Simulation summary

Calculations on rock-salt InN (Fm-3m) with HSE yield a calculated band gap of 1.05 eV. Experimentally, InN (P63mc) has a band gap of 0.7 eV (approximate).
Calculations on Zn3PI3 (Pm) (-3.6% uniaxial strain along [100]) with r²SCAN yield a static dielectric constant of 9.0.
With HSE, we obtain for LaPtAs (I41md) (remark: without LO-TO splitting) a highest zone-center phonon frequency of 235 cm⁻¹.
With PET-OMat-S (machine-learned potential), we obtain for CdTlSbTe (R3m, rhombohedral) (remark: without LO-TO splitting) a highest zone-center phonon frequency of 140 cm⁻¹.
Calculations on H2Hg2O3 (P-3m1, trigonal) with vdW-DF-cx (remark: without LO-TO splitting) yield a highest zone-center phonon frequency of 3465 cm⁻¹.
With DD-PBE0, we obtain for SrPtO3 (P63mc) (on the lattice of SrNiO3) a calculated band gap of 2.17 eV.
Calculations on D022 NbAl3 with r²SCAN (remark: without LO-TO splitting) yield a highest zone-center phonon frequency of 367 cm⁻¹.
Calculations on TeSe2 (C2, monoclinic) (-2% uniaxial deformation along [010]) with r2SCAN+D3(BJ) yield a calculated band gap of 0.80 eV.
Calculations on ordered Zn0.5Cd0.5O (P4/mmm, tetragonal) (+1.2% uniaxial deformation along [001]) with GGA-PBEsol yield a density of states within about 0.2 eV of the Fermi level of 0.110 states/eV per atom, an energy relative to the unstrained cell of 0.653 meV/atom and a uniaxial stress, positive in tension of 1.485 GPa.
Calculations on trigonal BaSi2 (P-3m1, trigonal) (-2.4% uniaxial deformation along [11-20]) with GGA-PBEsol yield an electron-phonon coupling constant λ of 0.397 and an electrons' mean free path at 300 K of 8.191 nm.
With PET-OMat-S (machine-learned potential), we obtain for V2Mn3 (I4/mmm) a lowest optical phonon at the zone centre (negative if imaginary) of 150.9 cm⁻¹.
With BEEF-vdW, we obtain for Na3LiSe2 (P-4m2) (remark: doubtful: the result may have an error that comes from the set-up or the analysis; without LO-TO splitting) a highest zone-center phonon frequency of 192 cm⁻¹.
With r²SCAN, we obtain for Ga3AlBi3N (Pmm2, orthorhombic) a formation energy of -0.01 eV per atom.
Calculations on 1T-TiSe2 (P-3m1) with vdW-DF3-opt1 yield a density of states within about 0.2 eV of the Fermi level of 0.332 states/eV per atom and a mean Fermi velocity of 3.900 10⁵ m/s.
Calculations on CsCaBN2 (I-4m2, tetragonal) with GGA-PBEsol yield a lowest optical phonon at the zone centre (negative if imaginary) of -207.0 cm⁻¹.
Calculations on SiSSe (Ima2, orthorhombic) (under biaxial strain of +2% in the (010) plane, other dimensions fixed) with r2SCAN+D3(BJ) yield an energy relative to the unstrained cell of 4.076 meV/atom and a mean in-plane stress, positive in tension of 1.211 GPa.